Simulation summary

| compound | system | functional | remark | result |
|---|---|---|---|---|
| amorphous phase of In-Ga-Zn-O with 2:1:1 cation stoichiometry | Ga atom (bonded to 4 O; 3.14 Å from the defect) at interstitial H (charge +1; as a hydroxyl; nearest metals Zn at 2.4 Å, Ga at 2.5 Å, In at 2.7 Å, Zn at 2.8 Å and Ga at 3.1 Å) | LAK on r²SCAN geometries | such values missed their lab check; a learned potential made the glass; the sign means little, as η is near 1 | ⁷¹Ga C_Q -19.3 MHz |
| amorphous phase of In-Ga-Zn-O with 4:1:1 cation stoichiometry | Ga atom (bonded to 4 O at 1.80 to 1.89 Å), quenched sample no. 1, free of defects | HSE06 on r²SCAN geometries | such values missed their lab check; a learned potential made the glass | ⁷¹Ga C_Q 21.0 MHz |
| InGaZnO4 in a low-density amorphous state at 4.75 g/cm³ | Ga atom (bonded to 4 O at 1.81 to 1.95 Å) (the higher in coupling of 2 such), quenched sample no. 4, free of defects | HSE06 on r²SCAN geometries | such values missed their lab check; a learned potential made the glass | ⁷¹Ga C_Q 25.1 MHz |
| amorphous ternary oxide containing gallium and zinc in a mole ratio of 2 to 1 | Ga atom (neighbours O at 1.83, 1.85 and 1.89 Å; H at 1.57 Å; nearest metal Ga at 3.00 Å; 1.57 Å from the defect) at an O vacancy holding one H (charge +1; as H on metal; the missing O was bonded to 2 Ga and 2 Zn; nearest metals Ga at 1.8 Å, Zn at 2.1 Å, Ga at 2.4 Å, Zn at 2.6 Å and Ga at 3.4 Å) | DFT-r2SCAN | such values missed their lab check; a learned potential made the glass; the sign means little, as η is near 1 | ⁷¹Ga C_Q -21.1 MHz; electric field gradient asymmetry parameter 0.97 |
| amorphous phase of In-Ga-Zn-O with 1:3:2 cation stoichiometry | Ga atom (bonded to 5 O at 1.88 to 2.04 Å), quenched sample no. 7, free of defects | LAK on r²SCAN geometries | such values missed their lab check; a learned potential made the glass | ⁷¹Ga C_Q -18.4 MHz |
| amorphous ternary oxide containing gallium and zinc in a mole ratio of 5 to 1 | Ga atom (bonded to 4 O; to 5 O without the defect; 3.65 Å from the defect) at an O vacancy holding one H (charge +1; as H on metal; the missing O was bonded to 3 Ga; nearest metals Ga at 1.8 Å, Ga at 2.0 Å, Ga at 2.0 Å, Zn at 3.2 Å and Ga at 3.4 Å) | DFT-r2SCAN | such values missed their lab check; a learned potential made the glass; includes a lasting rearrangement of the glass; the sign means little, as η is near 1 | ⁷¹Ga C_Q -13.7 MHz; electric field gradient asymmetry parameter 0.93 |
| amorphous phase of In-Ga-Zn-O with 1:4:1 cation stoichiometry | Ga atom (bonded to 4 O; 3.23 Å from the defect) at interstitial H (charge -1; as H on metal; nearest metals Ga at 1.6 Å, Ga at 2.9 Å, Ga at 3.1 Å, In at 3.2 Å and In at 3.2 Å) | LAK on r²SCAN geometries | such values missed their lab check; a learned potential made the glass; usually not the lowest form at this charge; includes a lasting rearrangement of the glass; the sign means little, as η is near 1 | ⁷¹Ga C_Q -12.0 MHz |
| amorphous phase of In-Ga-Zn-O with 4:2:3 cation stoichiometry | Ga atom (bonded to 4 O; 2.91 Å from the defect) at an O vacancy holding one H (charge +1; as H on metal; the missing O was bonded to 1 In, 1 Ga and 2 Zn; nearest metals Zn at 1.8 Å, Zn at 2.1 Å, In at 2.5 Å, Ga at 2.9 Å and Zn at 3.4 Å) | DFT-r2SCAN | such values missed their lab check; a learned potential made the glass | ⁷¹Ga C_Q 19.4 MHz; electric field gradient asymmetry parameter 0.55 |